{"formula": "Zn2Al", "sg": "C2/m", "case": "on the lattice of Au2Al", "xc": "r²SCAN", "lowest optical phonon at the zone centre (negative if imaginary) [cm⁻¹]": 45.44}
{"formula": "Hg2STe", "sg": "P3m1", "xc": "PBEsol", "volume [Å³ per atom]": 30.0}